When O interstitial in a TiN(001)-electroded amorphous Al₂O₃ stack with 5.2 extra O atoms per nm² of area (1.7 Å from the outermost atomic plane of the electrode at interface 1, 8.6×10¹³ cm⁻²) is calculated with DFT-r2SCAN (remark: one site in one model; the defect moves or rebonds away from this site; includes another atom's leaving its site), the number of Bader electrons that the electrode gains from the defect is -1.52, the length of the O atom's shortest bond, to Al is 1.7 Å and the Bader charge of the O atom is -1.30 e. When interstitial-site O at the 70° asymmetric boundary joining (10 6̄ 4̄ 1) and (8 6̄ 2̄ 9̄) grain surfaces in Ru (hcp) (site no. 2 of 137 in order of increasing energy from a machine-learning potential, 0.99 solutes per nm²) is calculated with r²SCAN + Landauer transport (remark: this method missed its lab check on pure metals' clean boundaries), the specific resistance added to the clean boundary's is 0.065 fΩ m², the specific resistance is 0.824 fΩ m², the mean electron reflection probability (incident from the (10 -6 -4 1) grain) is 53.7 %, the mean electron reflection probability (incident from the (8 -6 -2 -9) grain) is 59.3 % and the Landauer conductance per area is 0.6859 ×10¹⁵ S/m². We ran DFT-r2SCAN on slip along [100] on the (001) plane of NiSi₂ (space group #225) (slip between atomic layers 1.31 Å apart, 3% compression along the plane normal, energies as enthalpies at fixed normal stress) (remark: not checked against measurements) and found that its unstable stacking fault energy (also relaxed sideways) is 1720 mJ/m² and its fraction of the slip at the energy's maximum (also relaxed sideways) is 0.31. We ran transition-state theory on r²SCAN+rVV10 on dichlorobis(cyclopentadienyl)hafnium adsorbed on H/O/TiN(111) with a full O layer on the next-layer N sites and an H:O ratio of 1:3, H sitting on O (A = 0.93 nm² per cell) (remark: not checked against measurements) and found that its Arrhenius activation energy of molecular desorption (250 °C) is 0.97 eV, its log10 of the prefactor of molecular desorption in s⁻¹ (250 °C) is 18.0, its log10 of the rate constant of molecular desorption in s⁻¹ (150 °C) is 6.4, its log10 of the rate constant of molecular desorption in s⁻¹ (250 °C) is 8.6, its log10 of the rate constant of molecular desorption in s⁻¹ (350 °C) is 10.1 and its log10 of the rate constant of molecular desorption in s⁻¹ (450 °C) is 11.2. When an O atom (bonded to 2 In and 2 Ga at 1.84 to 2.44 Å) in low-density amorphous structure of InGaZnO₄ at 5.24 grams per cubic centimetre (quenched, defect-free, sample ID 8) is calculated with r²SCAN with semicore states (remark: such values missed their lab check; a learned potential made the glass), the quadrupole coupling C_Q of ¹⁷O is 3.68 MHz. We ran r²SCAN+SOC on Sr₃Rh₈B₆ (space group #69) (r2SCAN-optimized geometry with lattice parameters a < b < c) and found that its mean Fermi velocity is 4.74 ×10⁵ m/s. We ran DFT-PBEsol on the Σ3 asymmetric tilt GB in fcc Al, (554̄) plane of one grain facing (1̄1̄8) of the other, tilt axis [11̄0] (remark: not checked against measurements) and found that its work of separation is 1.75 J/m². We ran LAK on r²SCAN geometries on an O atom (bonded to 3 Ga; 3.29 Å from the defect) at an O vacancy holding two H (charge 0; as two H on metals; the missing O was bonded to 1 In, 1 Ga and 2 Zn; nearest metals Zn at 1.7 Å, Ga at 1.9 Å, Zn at 2.3 Å, In at 2.4 Å and Zn at 3.5 Å) in non-crystalline In–Ga–Zn oxide with [In]:[Ga]:[Zn] = 1:3:2 (remark: such values missed their lab check; a learned potential made the glass; the sign means little, as η is near 1) and found that its quadrupole coupling C_Q of ¹⁷O is 4.37 MHz.